Computed values

When a neutral N monovacancy (V_N) (site 8 of 8) in GeSi5N8 (#6) (28 atoms per supercell, pure elements as reference) is calculated with PBEsol (remark: doubtful), the formation energy is 5.6 eV.
We ran PBEsol on a neutral C-on-Si antisite (C_Si) (site 2 of 4) in SnSi4C5 (#156) (cell size N_atoms = 40) and found that its mean outward shift of the defect site's first shell of neighbours is -0.192 Å and its largest shift of a host atom is 0.228 Å.
When InGaBi2(001) surface (#115) (slab thickness = 19.0 Å) is calculated with PET-OMat-S (machine-learned potential), the surface energy is 0.2 J/m².
When a neutral W-on-Se antisite (W_Se) (site 1 of 3) in W2SSe3 (#156) (cell size N_atoms = 24) is calculated with PBE (remark: doubtful: the moment doesn't fit the electron count, so bands are partly filled on this k-mesh), the net spin moment of the cell is 1.898 μB and the largest spin moment on one atom is 1.480 μB.
We ran rSCAN on Mg2Sc2AlGaO8 (#6) (remark: doubtful: it includes the strain energy of another functional's geometry) and found that its energy of mixing from MgScGaO4 and MgScAlO4 in the R3m structure is -0.633 meV/atom.
When neutral interstitial B (B_i) in KIr4O8 (#87) (cell size N_atoms = 26) is calculated with PBE, the density of states within about 0.4 eV of the Fermi level is 0.463 states/eV per atom.
When 4H-SiC(10-10) surface (#186) (H-passivated thin film, t = 10.7 Å) is calculated with HSE06@PBE, the ionization energy is 5.6 eV.
We ran LDA on La3Sn7(100) surface (#65) (slab thickness = 9.1 Å) (remark: doubtful) and found that its density of states within about 0.2 eV of the Fermi level is 0.529 states/eV per atom.
We ran PBE on a neutral In-on-Al antisite (In_Al) (site 1 of 2) in In2GaAl2Sb5 (#8) (cell size N_atoms = 30) and found that its mean outward shift of the defect site's first shell of neighbours is 0.125 Å and its largest shift of a host atom is 0.144 Å.
We ran PBEsol on InGaAl10N6P6 (#1) and found that its formation energy is -0.6 eV per atom.
We ran mBJ on a neutral Y-on-Ta antisite (Y_Ta) in M'-YTaO4 (cell size N_atoms = 24) and found that its net spin moment of the cell is 2 μB and its largest spin moment on one atom is 0.707 μB.
When AgTaS3(001) surface (#62) (slab thickness = 18.4 Å) is calculated with HSE06@PBE, the calculated smallest direct gap is 1.421 eV.
When a neutral Ta monovacancy (V_Ta) in TaMo3 (#166) (Ta-rich case, periodic cell with 32 atoms) is calculated with optB88-vdW (remark: doubtful: it includes the strain energy of another functional's geometry), the formation energy is 3.4 eV.
When NiH(001) surface (#225) (slab thickness = 11.0 Å) is calculated with LDA, the work function is 5.2 eV.
When the (001) surface of TiO2-II (Pbcn) (9.8 Å film) is calculated with r²SCAN, the surface energy is 1.3 J/m². As measured, TiO2 (rutile, P42/mnm) has a mean surface energy of 2.2 J/m² (anhydrous surface).
When LaSO(110) surface (#64) (slab thickness = 10.9 Å) is calculated with PBEsol+D3(BJ) (remark: doubtful: it includes the strain energy of another functional's geometry), the surface energy is 1.4 J/m².
When LT-TiPtGe(110) surface (slab thickness = 8.3 Å) is calculated with LDA, the surface energy is 2.3 J/m².
We ran PBE on TiSiO4(100) surface (#31) (slab thickness = 5.6 Å) (remark: doubtful: a label or description may not fit the structure that was computed) and found that its ionization energy is 7.9 eV.
When a sheet of HfSe2 (P63/mmc) (1 layer) is calculated with PET-MAD-S 1.6 (machine-learned potential) (remark: doubtful: it includes the strain energy of another functional's geometry), the formation energy is -1.3 eV per atom.
We ran WC on MgFeF4(010) surface (#65) (slab thickness = 10.2 Å) and found that its calculated band gap is 0.0 eV.
We ran PBE on LaAg2 (#74) and found that its density of states within about 0.2 eV of the Fermi level is 0.830 states/eV per atom.
We ran PBE+D3(BJ) on NbWSe4 (#8) and found that its mean spacing of the layers is 6.216 Å.
When the (11-20) surface of AlNbN2 (R-3m) (4.3 Å film) is calculated with PBE (remark: doubtful: it includes the strain energy of another functional's geometry), the surface energy is 2.6 J/m².
When the (11-20) surface of CdZn3O4 (P3m1) (5.0 Å film) is calculated with PBE, the electron affinity is 4.6 eV.